Formula  Space group  Method  Calculated smallest direct gap [eV]
benchrotrene (C9H6CrO3)  P2_1/m  r2SCAN+rVV10  3.378
FeLiO3  R-3  GGA-PBEsol  0.925